{"compound": "GaS", "system": "neutral S vacancy in a sheet, 36-atom cell", "method": "DFT (PBE)", "electron affinity [eV]": 4.80}
{"compound": "BN (boron nitride)", "space_group": "Fmm2", "system": "atomically thin sheet, 4 layers", "method": "optB88-vdW", "electron affinity [eV]": 2.41, "observed": "BN (cubic, F-43m): electron affinity = -0.3 eV"}
{"compound": "beta-NaFeO2-type lithium thiogallate", "system": "(100) slab, 13.1 Å film", "method": "DFT (PBEsol)", "electron affinity [eV]": 3.62}
{"compound": "In2O3 (indium oxide)", "space_group": "C2/m", "system": "(100) slab, 11.6 Å film", "method": "DFT (PBEsol)", "electron affinity [eV]": 5.70, "observed": "In2O3 (Ia-3): electron affinity = 4.5 eV"}
{"compound": "LiInAsCl", "space_group": "R3m", "system": "(11-20) surface, 6.3 Å film", "method": "DFT (PBEsol)", "electron affinity [eV]": 4.00}
{"compound": "ZrS2 (zirconium disulfide)", "space_group": "P2_1/c", "system": "(010) slab, 6.3 Å film", "method": "PBE0@PBE", "electron affinity [eV]": 2.71}
{"compound": "galena (lead sulfide)", "space_group": "Fm-3m", "system": "(001) slab, 9.0 Å film", "method": "HSE06@PBE", "electron affinity [eV]": 3.40, "observed": "PbS (Fm-3m): electron affinity = 4.6 eV (300 K)"}
{"compound": "ZrO2 (zirconia)", "system": "(100)-oriented slab, about 9 Å thick, with Ti for the outermost Zr", "method": "DFT (PBE)", "electron affinity [eV]": 4.32}
{"compound": "Sb4Se3Te3", "space_group": "P2/m", "system": "atomically thin sheet, 2 layers", "method": "DFT-LDA", "electron affinity [eV]": 4.79}
{"compound": "HfTiO4 (hafnium titanate)", "space_group": "C2", "system": "(100) slab, 7.3 Å film", "method": "DFT (PBE)", "electron affinity [eV]": 4.45}
{"compound": "HfSn3Se8", "space_group": "P-3m1", "system": "atomically thin sheet, 2 layers", "method": "HSE06@PBE", "electron affinity [eV]": 5.61}
{"compound": "Pb2SSe", "space_group": "R-3m", "system": "(11-20) slab, 8.6 Å film", "method": "DFT (PBE)", "electron affinity [eV]": 3.43}
{"compound": "Ge2S3Se", "system": "atomically thin sheet", "method": "PBE+D3", "remark": "doubtful", "electron affinity [eV]": 5.82}
{"compound": "Ga3PAsSb", "space_group": "Imm2", "system": "(100) slab, 4.0 Å film", "method": "DFT-LDA", "electron affinity [eV]": 4.06}
{"compound": "SnGeSi", "space_group": "Cm", "system": "(010) slab, 8.4 Å film, hydrogen-capped", "method": "DFT-LDA", "electron affinity [eV]": 3.72}
{"compound": "LiBiO3 (lithium bismuthate)", "space_group": "R-3c", "system": "(11-20) slab, 5.4 Å film", "method": "DFT (PBEsol)", "electron affinity [eV]": 6.51}
{"compound": "gamma-gallium selenide", "space_group": "R3m", "system": "atomically thin sheet, 1 layer", "method": "PBE+D3(BJ)", "electron affinity [eV]": 3.80, "observed": "GaSe (phase not stated): electron affinity = 3.35 eV"}
{"compound": "YSc2N3", "space_group": "I4/mmm", "system": "(110) slab, 6.9 Å film", "method": "DFT (PBEsol)", "electron affinity [eV]": 3.17}
{"compound": "ScAlN2", "space_group": "R3m", "system": "(11-20) slab, 9.8 Å film", "method": "DFT (PBE)", "electron affinity [eV]": 2.25}
{"compound": "AlCl3 (aluminum chloride)", "system": "Si-on-Al substitution in a sheet, 1 in 8", "method": "WC", "electron affinity [eV]": 5.03}
{"compound": "YScInN3", "space_group": "Imm2", "system": "(010) slab, 7.1 Å film", "method": "hybrid DFT (HSE06)", "electron affinity [eV]": 2.11}
{"compound": "CaCdGeP2", "space_group": "P6_3mc", "system": "(11-20) slab, 4.0 Å film", "method": "DFT (PBEsol)", "electron affinity [eV]": 3.87}
{"compound": "alpha-germanium telluride", "space_group": "R3m", "system": "(11-20) slab, 16.9 Å film", "method": "DFT (r2SCAN)", "electron affinity [eV]": 4.10, "observed": "GeTe (R3m): electron affinity = 4.2 eV (2e+20 carriers per cm³, from Al-Al2O3-GeTe junction, tunnelling)"}
{"compound": "corundum-type gallium oxide", "system": "(0001) slab, 9.1 Å film", "method": "PBE+D3", "electron affinity [eV]": 4.24, "observed": "Ga2O3 (C2/m): electron affinity = 4 eV (approximate)"}
{"compound": "CuSi2N3", "space_group": "Cmc2_1", "system": "(110) slab, 4.7 Å film", "method": "DFT (r2SCAN)", "electron affinity [eV]": 2.46}
{"compound": "BaNCSCl", "space_group": "P2_1/m", "system": "(010) slab, 6.9 Å film", "method": "optB86b-vdW", "electron affinity [eV]": 1.87}
{"compound": "InGa2P2As", "space_group": "Cm", "system": "(010) slab, 6.0 Å film", "method": "HSE06@PBE", "electron affinity [eV]": 4.52}
{"compound": "SiGe3", "space_group": "Imm2", "system": "(010) slab, 13.1 Å film, hydrogen-capped", "method": "DFT (PBEsol)", "electron affinity [eV]": 3.96}
{"compound": "SrCaH4", "system": "(010)-oriented slab, about 14 Å thick (on the ordered crystal's own axes), with F for the outermost H", "method": "DFT (PBE)", "electron affinity [eV]": 0.99}
{"compound": "LiAlS2 (lithium aluminum disulfide)", "space_group": "R3m", "system": "(11-20) slab, 3.8 Å film", "method": "HSE06@PBE", "electron affinity [eV]": 2.61}
{"compound": "HfZrO4 (HZO)", "space_group": "Pmmn", "system": "(010) slab, 5.4 Å film", "method": "DFT (PBEsol)", "electron affinity [eV]": 2.19}
{"compound": "HgTe (mercury telluride)", "space_group": "F-43m", "system": "(110) slab, 13.8 Å film", "method": "r2SCAN+D4", "electron affinity [eV]": 4.47, "observed": "HgTe (F-43m): electron affinity = 5.5 eV"}